rev-vdW-DF2 predicts that Mo(CO)6 adsorbed on bare θ-TaN(0001), ending in Ta (coverage 1.12 per nm², intact) (remark: partly dissociated, with a bond stretched by over 18%; the surface is metastable, as it has a lower form; at best metastable, as a reacted form is lower in r2SCAN+rVV10) has a minimum Mo-Ta distance between adsorbate Mo and surface Ta of 2.70 Å.

r2SCAN on a learned potential's geometries gives an excess oxygen atom in a-Ta50Si20N30 (mean over cells) (remark: a learned potential made the glass) a mean hop length along the easiest endless path of 1.4 Å.

rev-vdW-DF2 gives an ordered monolayer of the phosphonic acid C6H7O3P (R-PO(OH)2 → RPO3H* + ½ H2, R = phenyl) on Ta(110) (clean surface) (5.21 molecules per nm², 2 per cell) (remark: not checked against measurements) a Φ_bare of 5.02 eV.

harmonic transition-state theory on r2SCAN+rVV10//rev-vdW-DF2 predicts that the reaction cyclo[CCCCHCH(O)CH]* + O* → cyclo[CCCCCH(O)CH]* + OH* on Mo(110) (remark: the same calculation in rev-vdW-DF2 missed its lab check on barriers) has a log10(kf/s⁻¹) at 200 °C, per site at unit coverages of -4.3, a log10(kf/s⁻¹) at 300 °C, per site at unit coverages of -1.2, a log10(kf/s⁻¹) at 400 °C, per site at unit coverages of 0.9 and a log₁₀(k_−1/s⁻¹), reverse step, per site with θ = 1 for each reacting adsorbate, T = 300 °C of 6.4.

rev-vdW-DF2 on r2SCAN+rVV10 geometries gives one Cr atom on free-standing graphene with a single C vacancy whose 3 rim atoms are replaced by N (remark: not checked against measurements; the saddle is unconfirmed; leaving the opening costs more) an activation energy for penetration of the sheet from the site where it lands of 1.79 eV.

LAK on r2SCAN geometries predicts that an In atom (bonded to 6 O; 2.69 Å from the defect) at an O vacancy (charge +2; the missing O was bonded to 3 In and 1 Ga; nearest metals In at 2.2 Å, In at 2.3 Å, Ga at 2.3 Å, In at 2.7 Å and In at 3.4 Å) in amorphous InGaZnO4 quenched at 270 K/ps (remark: such values missed their lab check, which had only other elements; a learned potential made the glass; the structure isn't a minimum in HSE06) has a ¹¹⁵In NMR quadrupolar coupling parameter C_Q of -152 MHz.

DFT (r2SCAN) gives an In atom (bonded to 5 O and 1 H; to 5 O without the defect; 2.02 Å from the defect) at interstitial H (charge -1; as H on metal; nearest metals In at 1.9 Å, In at 2.0 Å, In at 2.8 Å, In at 2.8 Å and In at 3.1 Å) in In2O3 in the amorphous phase (remark: not checked against measurements; a learned potential made the glass; usually not the lowest form at this charge; includes a lasting rearrangement of the glass; without the cell's charged background, about 0.2 eV higher per unit of positive charge; with the core hole its sign may differ) an In 1s binding energy shift in the initial-state approximation, relative to the In mean in the pristine film of -0.08 eV and an initial-state contribution to the In 1s binding energy shift, referenced to the same atom with no defect present of -0.08 eV.

LAK on r2SCAN geometries predicts that an O atom (neighbours Zn at 1.98 Å (which has 4 O), In at 2.18 Å (6 O), In at 2.19 Å (5 O), Zn at 2.29 Å (4 O); 2.3 Å from the defect) at interstitial H (charge 0; as H on metal; nearest metals Zn at 1.7 Å, Zn at 1.8 Å, In at 3.0 Å, In at 3.1 Å and Zn at 3.2 Å) in amorphous In-Zn-O with In:Zn = 1:1 (remark: a learned potential made the glass; the structure isn't a minimum in HSE06; this form is never the stable one in HSE06) has a one-third of the trace of the ¹⁷O hyperfine tensor of -34.9 MHz, a smallest-magnitude principal component of the oxygen-17 hyperfine interaction of -12.8 MHz, an intermediate-magnitude principal component of the oxygen-17 hyperfine interaction of -13.0 MHz and a largest-magnitude principal value of the ¹⁷O hyperfine tensor of -78.8 MHz.

r2SCAN-D4//ωB97X-D3(BJ) predicts that the formation of BCl2 and SiH3Cl from BCl3 and SiH3 via gas-phase abstraction has a ΔHr(T = 298 K) of 38.4 kJ mol⁻¹.

rev-vdW-DF2 gives the reaction CHC* → C2* + H* on Al/Co-terminated CoAl(110) (remark: this method missed its lab check) a forward activation barrier from the adsorbed reactant of 1.30 eV.

DFT (r2SCAN) predicts that the point defect Hg_{Si} in 4H-silicon carbide (in its lowest form at each charge) (remark: not checked against measurements) has a (2-/-) level relative to the valence band maximum of 1.36 eV, a shift per unit pressure of the (-1/-2) defect level measured from the valence band edge, ET − EV of 5 meV/GPa and a pressure coefficient of the (-1/-2) transition level relative to the conduction band, as depth below the CBM of -2 meV/GPa.

DFT-LDA predicts that yttrium-substituted ZrO2 in the polar oIII phase (Pca2_1, 12.5 cat.% dopant aggregated on neighboring cation sites, compensated by V_O on 3.12% of the O sublattice) (stress-free, Zr28Y4O62 cell, lowest unconstrained path found for polarization reversal in 32 formula units) (remark: not checked against measurements; the polar phase is strongly distorted) has an energy barrier for polarization reversal of 48.5 meV per formula unit.

LAK on r2SCAN geometries gives an O atom (bonded to 1 In, 1 Ga and 1 Zn at 1.84 to 2.25 Å) in amorphous In-Ga-Zn oxide (In:Ga:Zn = 3:1:2) (defect-free, quenched sample 5) (remark: such values missed their lab check; a learned potential made the glass; the sign means little, as η is near 1) a ¹⁷O quadrupolar coupling constant C_Q of -3.33 MHz.

ωB97M-V//ωB97X-D3(BJ) predicts that gaseous Al(NEtMe)3 (name: tris(ethylmethylamido)aluminium) has a N 2p character of the orbital vacated on vertical ionization of 76 %, a H 1s character of the orbital vacated on vertical ionization of 14 %, a C 2p character of the orbital vacated on vertical ionization of 6 % and an rms radius of the hole orbital for vertical ionization of 2.0 Å.

r2SCAN+rVV10 on rescaled rev-vdW-DF2 geometries predicts that Ga substituting for one Pt atom at a depth of 1.0 Å in Si-terminated PtSi(011) (axes b < a < c, Ga relaxes off the site) (remark: the same calculation in rev-vdW-DF2 missed its lab check on pure metals) has a formation energy of substitutional Ga at the Pt site relative to GaH3(g) − 3/2 H2(g) and Pt(s) of 0.01 eV and an impurity segregation energy, E(this site) − E(same site type 4.0 Å deep) of -1.20 eV.

LAK on r2SCAN geometries predicts that an H atom (of a hydroxyl; nearest O at 0.969 and 2.12 Å; its O has Zn at 2.07 Å (which has 4 O), In at 2.22 Å (5 O), In at 2.32 Å (6 O)) at interstitial H (charge -1; as a hydroxyl; nearest metals Zn at 2.4 Å, Zn at 2.5 Å, In at 2.8 Å, In at 2.9 Å and In at 2.9 Å) in non-crystalline In–Ga–Zn oxide with [In]:[Ga]:[Zn] = 2:2:1 (remark: such values missed their lab check, which had only other elements; a learned potential made the glass; metals trap two of the electrons, and in HSE06 such forms are almost never as stable as charge +1; includes a lasting rearrangement of the glass) has a ²H quadrupole coupling constant C_Q of 0.286 MHz and a quadrupole asymmetry parameter η of 0.05.

r2SCAN+rVV10 gives Hf(NMe2)4 adsorbed on hydroxylated monoclinic HfO2(-111), with 2.3 terminal OH and 2.3 bridging OH per nm² (coverage 0.76 per nm², intact) (remark: at best metastable, as a reacted form is lower in r2SCAN+rVV10) a minimum N-Hf distance between adsorbate N and surface Hf of 2.35 Å, a minimum Hf-O distance between adsorbate Hf and surface O of 2.14 Å, a shortest O-H···N hydrogen bond length, from surface H to acceptor N of 1.75 Å, a largest-magnitude change in Hf-N bond length on adsorption (signed) of 0.300 Å, a largest-magnitude change in C-N bond length on adsorption (signed) of 0.038 Å and a largest-magnitude change in C-H bond length on adsorption (signed) of -0.011 Å.

r2SCAN + Landauer transport gives a junction of two Cu3Au-type Al3Sc(111) electrodes separated by a layer of F with an areal density of 3.5 atoms nm⁻² (listed from the bottom up, close-packed rows parallel, the two leads aligned) (remark: this method missed its lab check on sharp joins of pure metals; an idealized interface) a RA product of 1.90 fΩ m², a R̄ of 50.7 % and a Landauer conductance per unit cross-sectional area of 0.2661 ×10¹⁵ S/m².

r2SCAN+rVV10 gives the band of the twist of NH2 bonded to Hf and Si (mixed with the wag of NH2 bonded to Hf and Si; 2 modes per cell) at the reacting site before the step N-HfCl3* + NH3 → N-HfCl2(NH2)* + HCl (earlier: HfCl4 binds at N-H and loses Cl as HCl) on NH2/NH-terminated β-Si3N4(0001) (6.0 NH2 nm⁻², 6.0 NH nm⁻²) (1.5 nm² cell) (remark: not checked against measurements) an IR intensity per cell with the field normal to the surface of 15 km/mol.

r2SCAN+rVV10 predicts that Mn-doped polar orthorhombic Hf0.5Zr0.5O2 (Pca2₁) with Mn on 6.25% of cation sites and charge-compensating vacancies on 3.12% of O sites (stress-free, one quasi-random Hf15Zr15Mn2O62 cell) has an effective coordination number (ECN) of O of 3.4 and an average bond distance of O to its bonded neighbors of 2.132 Å.

ωB97M-V/SMD//B3LYP-D4 with 12 explicit outer waters predicts that the aqueous equilibrium [Ce(H2O)9]⁴⁺ + HPO4²⁻ ⇌ [Ce(H2PO4)(OH)(H2O)6]²⁺ + 2 H2O (ligand, in any protonation state: phosphate) (remark: this method missed its lab check; the method's mean absolute error on like measurements is 1.8 log units) has a log10 K_assoc at T = 25 °C of 9.1 and a standard Gibbs free energy of reaction at 25 °C of -52.0 kJ mol⁻¹.

rev-vdW-DF2//r2SCAN+rVV10 gives the reaction Al* + F* + C2H6(g) → Al(C2H5)* + HF(g) at a top Al atom (originally bonded to 5 F) on glassy AlF3 (1.39 nm² cell) (remark: not checked against measurements; one site of one small amorphous model) a ΔE of ligand uptake of 1.86 eV.

r2SCAN-D4//PBE0-D3(BJ) gives the gas-phase reaction TiEtCl3 → TiCl3 + Et a ΔH_diss(298 K) of the bond of 211.5 kJ mol⁻¹.

DFT (r2SCAN) gives He diffusing interstitially in copper dialuminide (CuAl2) (I4/mcm, No. 140) (at the highest saddle for diffusion along [001], He next to 4 Al and 4 Cu) a He Bader charge of -0.14 e and a He Bader volume of 6.3 Å³.